Calculated properties

With DD-r2SCANH with spin-orbit coupling, we obtain for thallium magnesium chloride (TlMgCl$_3$) (space group Pnma, No. 62) a calculated band gap E$_g$ of 6.15 eV.